* gas-phase DEA reaction SiHBr<sub>2</sub> + e⁻ → SiBr<sub>2</sub> + H⁻: r²SCAN-D4//ωB97X-D3(BJ) (remark: not checked against measurements) reaction threshold energy from thermochemistry at 0 K 1.53 eV
* gas-phase dissociative ionization e⁻ + SnF4(NCMe) → SnF3(NCMe)⁺ + F + 2 e⁻, NCMe: acetonitrile: r²SCAN-D4//ωB97X-D3(BJ) (remark: not checked against measurements) reaction threshold energy from thermochemistry at 0 K 12.15 eV
* the gas-phase dissociative electron attachment e⁻ + SiH(OMe)2 → SiH(OMe) + OCH3⁻: B2GP-PLYP-D3(BJ)//ωB97X-D3(BJ) (remark: not checked against measurements) reaction threshold energy from thermochemistry at 0 K 1.89 eV
* gas-phase dissociative ionization e⁻ + LaCl2(SMe) → LaCl2⁺ + SMe + 2 e⁻: PBE0-D3(BJ)//ωB97X-D3(BJ) (remark: not checked against measurements) reaction threshold energy from thermochemistry at 0 K 9.60 eV
* dissociative electron capture by Si(SiCl<sub>3</sub>) in the gas phase to form Si⁻ and SiCl<sub>3</sub>: r²SCAN-D4//ωB97X-D3(BJ) (remark: not checked against measurements) reaction threshold energy from thermochemistry at 0 K 1.19 eV
* gas-phase ion-pair formation e⁻ + Ir(C5Me5)(C2H4)2 → Ir(C2H4)2⁻ + C5Me5⁺ + e⁻: B2GP-PLYP-D3(BJ)//ωB97X-D3(BJ) (remark: not checked against measurements) reaction threshold energy from thermochemistry at 0 K 10.07 eV
* the gas-phase dissociative ionization e⁻ + ZnMe(NMe2) → Zn(NMe2)⁺ + CH3 + 2 e⁻: B2GP-PLYP-D3(BJ)//ωB97X-D3(BJ) (remark: not checked against measurements) reaction threshold energy from thermochemistry at 0 K 10.41 eV
* gas-phase ion-pair formation e⁻ + AlMeI2 → AlI2⁻ + CH3⁺ + e⁻: r²SCAN-D4//ωB97X-D3(BJ) (remark: not checked against measurements) reaction threshold energy from thermochemistry at 0 K 10.87 eV
* gas-phase dissociative ionization e⁻ + BMe2(NHtBu) → BMe2 + NHtBu⁺ (rearranged) + 2 e⁻: B2GP-PLYP-D3(BJ)//ωB97X-D3(BJ) (remark: not checked against measurements) reaction threshold energy from thermochemistry at 0 K 10.38 eV
* gas-phase dissociative ionization e⁻ + SiHMe(OEt) → SiMe(OEt) + H⁺ + 2 e⁻: PBE0-D3(BJ)//ωB97X-D3(BJ) (remark: not checked against measurements) reaction threshold energy from thermochemistry at 0 K 15.98 eV
* gas-phase dissociative electron attachment e⁻ + SiH3Et → SiH2Et⁻ + H: CCSD(T)//ωB97X-D3(BJ) (remark: not checked against measurements) reaction threshold energy from thermochemistry at 0 K 2.71 eV
* gas-phase dissociative ionization e⁻ + Co(CO)(NO)(SMe2) → Co(CO)(NO)⁺ + Me2S + 2 e⁻: B2GP-PLYP-D3(BJ)//ωB97X-D3(BJ) (remark: not checked against measurements) reaction threshold energy from thermochemistry at 0 K 8.55 eV
* gas-phase dissociative electron attachment e⁻ + Et2O → CH3CH2OCH2CH2⁻ (as loosely held pieces) + H, parent molecule: diethyl ether: CCSD(T)//ωB97X-D3(BJ) (remark: not checked against measurements) reaction threshold energy from thermochemistry at 0 K 3.12 eV
* gas-phase ion-pair formation e⁻ + SiCpH2 → SiCpH⁺ + H⁻ + e⁻: ωB97M-V//ωB97X-D3(BJ) (remark: not checked against measurements) reaction threshold energy from thermochemistry at 0 K 8.69 eV
* gas-phase ion-pair formation e⁻ + Co(CO)(NO)(NCMe) → Co(CO)(NCMe)⁺ + NO⁻ + e⁻, NCMe: acetonitrile: r²SCAN-D4//ωB97X-D3(BJ) (remark: not checked against measurements) reaction threshold energy from thermochemistry at 0 K 7.95 eV
* ionizing electron–BCl<sub>2</sub>(OH) collision producing BCl<sub>2</sub> + OH⁺ + 2e in the gas phase: CCSD(T)//ωB97X-D3(BJ) (remark: not checked against measurements) reaction threshold energy from thermochemistry at 0 K 19.22 eV
* electron-induced dipolar dissociation of gaseous ZrCl<sub>2</sub>(OH) into ZrCl<sub>2</sub>⁺ and OH⁻: PBE0-D3(BJ)//ωB97X-D3(BJ) (remark: not checked against measurements) reaction threshold energy from thermochemistry at 0 K 11.19 eV
* the gas-phase ion-pair formation e⁻ + SiH3(iPr-amd) → SiH3⁻ + iPr-amd⁺ (rearranged) + e⁻, iPr-amd: N,N'-diisopropylacetamidinato: PBE0-D3(BJ)//ωB97X-D3(BJ) (remark: not checked against measurements) reaction threshold energy from thermochemistry at 0 K 7.98 eV
* gas-phase electron-impact dissociative ionization e + Ir(CO)(NO) → Ir(NO)⁺ + CO + 2e: PBE0-D3(BJ)//ωB97X-D3(BJ) (remark: not checked against measurements; includes a large, rough spin-orbit shift) reaction threshold energy from thermochemistry at 0 K 10.90 eV
* the gas-phase ion-pair formation e⁻ + CoCl2(NMe3) → CoCl2⁻ + NMe3⁺ + e⁻: ωB97M-V//ωB97X-D3(BJ) (remark: not checked against measurements) reaction threshold energy from thermochemistry at 0 K 6.49 eV
* gas-phase dissociative electron attachment e⁻ + NHEt → NEt⁻ + H, parent molecule: ethylaminyl radical: PBE0-D3(BJ)//ωB97X-D3(BJ) (remark: not checked against measurements) reaction threshold energy from thermochemistry at 0 K 3.36 eV
* gas-phase dissociative ionization e⁻ + RhMeF2 → RhMeF⁺ + F + 2 e⁻: PBE0-D3(BJ)//ωB97X-D3(BJ) (remark: not checked against measurements) reaction threshold energy from thermochemistry at 0 K 12.84 eV
* reaction Si<sub>5</sub>H<sub>12</sub>(g) + e⁻ → Si(SiH<sub>3</sub>)<sub>3</sub>⁻(g) + SiH<sub>3</sub>⁺(g) + e⁻: PBE0-D3(BJ)//ωB97X-D3(BJ) (remark: not checked against measurements) reaction threshold energy from thermochemistry at 0 K 8.89 eV
* gas-phase dissociative ionization e⁻ + tBuCHO → tBu + HCO⁺ + 2 e⁻, parent molecule: 2,2-dimethylpropanal: B2GP-PLYP-D3(BJ)//ωB97X-D3(BJ) (remark: this method's mean absolute error is over its lab check's limit) reaction threshold energy from thermochemistry at 0 K 11.49 eV